{"formula": "SnSiGe4N8", "sg": "Pm, monoclinic", "xc": "HSEsol+SOC", "mixing enthalpy with respect to Pm SnSi5N8 and Pm SnGe5N8 [meV atom⁻¹]": 20.18}